Calculated properties

β-Si3N4(0001) with 6.0 NH2 and 6.0 NH per nm², reaction N-W(NtBu)2(NMe2)* + NH3 → N-W(NtBu)2(NH2)* + HNMe2 (co-reactant's ligand exchange; following N-H* + W(NtBu)2(NMe2)2 → N-W(NtBu)2(NMe2)* + HNMe2; the grafted W is bonded to one NH of the surface), 1.50 nm² cell / ωB97M-V//r2SCAN+rVV10 (remark: r2SCAN+rVV10 missed its lab check on barriers) / Ea from the adsorbed state 1.13 eV / ETS relative to separated reactants 0.86 eV / reverse barrier from the adsorbed products 0.98 eV / overall energy barrier including desorption (largest rise from any state to a later one) 1.13 eV
clean TiN(100), etch step *Ti + *NH2 + HF(g) → *Ti-F + NH3(g) (HF turning NH2 into NH3; once the site has reacted with 2 HF), 1.16 nm^2 surface supercell / r2SCAN+rVV10 (remark: not checked against measurements; a barrierless path may exist; a higher saddle may lie on the way; its electronic state is in doubt; the saddle covers only a later part of the step) / ΔE‡ relative to the initial state 0.45 eV / transition state energy with respect to the separated reactants -1.64 eV / overall barrier including desorption (largest rise from any state to a later one) 1.47 eV
clean Si(001)-(2×1), reaction AsH3(g) → AsH2* + H* (dissociative adsorption; AsH2 goes to the Ga atom and H to the Si atom) at the two atoms of one dimer (bare Si and bare Ga), periodic surface cell, 2.36 nm² / rev-vdW-DF2//r2SCAN+rVV10 (remark: r2SCAN+rVV10 missed its lab check on barriers; a lower path may exist; the adsorbed state is at another site) / Ea from the adsorbed state 0.82 eV
α-cristobalite SiO2(101) with 4.9 single silanols per nm², reaction O-HfCl3* + iPrOH → O-HfCl2(OiPr)* + HCl (co-reactant's ligand exchange; following O-H* + HfCl4 → O-HfCl3* + HCl; the grafted Hf is bonded to one O and one OH of the surface), 1.63 nm² cell / HSE06-D3(BJ)//r2SCAN+rVV10 (remark: r2SCAN+rVV10 missed its lab check on barriers) / Ea from the adsorbed state 0.98 eV / ETS relative to separated reactants -0.20 eV / reverse barrier from the adsorbed products 0.08 eV / overall energy barrier including desorption (largest rise from any state to a later one) 1.23 eV
OSG (SiCOH) with a Si-CH2-Si to Si-O-Si ratio of 1:3 (Si32C16O48H32 cell), reaction Si-O + H2O → Si-OH + H-O of one molecule with one Si-O bond, at the bond with the lowest TS energy found / r2SCAN+rVV10 (remark: barely checked against measurements; the glass is a bond-switching model; probably about 0.2 eV too low, to judge by coupled cluster on molecules) / energy barrier relative to the most stable pre-reaction complex at the bond 1.27 eV
amorphous TiO2 network, reaction Ti-O + H2 → Ti-H + H-O of one molecule with one Ti-O bond, single 1.87 Å bond picked for low TS energy, attacked Ti 5-fold coordinated by O, leaving O 3-fold coordinated by Ti with its other bonds at 101° and 124° to this one / r2SCAN on r2SCAN+rVV10 geometries (remark: barely checked against measurements; a learned potential made the glass; other bonds change too; probably about 0.2 eV too low, to judge by coupled cluster on molecules; the search is unsure in glasses with a metal; reducing the cations instead may be far more favourable; includes the molecule's move from another atom, where it may react more easily; the attacked bond doesn't fully break) / energy barrier relative to the most stable pre-reaction complex at the bond 0.45 eV
HfF4(100), ligand transfer F* + AlCl(CH3)2 → Cl* + AlF(CH3)2, which hands Cl to a top Hf atom (originally bonded to 6 F), 1.52 nm^2 surface supercell / HSE06-D3(BJ)//r2SCAN+rVV10 (remark: r2SCAN+rVV10 missed its lab check on barriers; a higher saddle may lie on the way; a lower path may exist) / Ea from the adsorbed state 0.29 eV / transition state energy with respect to the separated reactants -1.45 eV / reverse barrier from the adsorbed products 0.24 eV / overall barrier including desorption (largest rise from any state to a later one) 1.74 eV
clean GaN (10-10), reaction NH3(g) → NH2* + H* (dissociative adsorption; NH2 goes to the Ga atom and H to the N atom) at two top atoms that surface each other across a trough (bare Ga and bare N), periodic surface cell, 1.32 nm² / rev-vdW-DF2//r2SCAN+rVV10 (remark: r2SCAN+rVV10 missed its lab check on barriers) / Ea from the adsorbed state 0.19 eV / ETS relative to separated reactants -1.33 eV / reverse barrier height Eb,rev 0.20 eV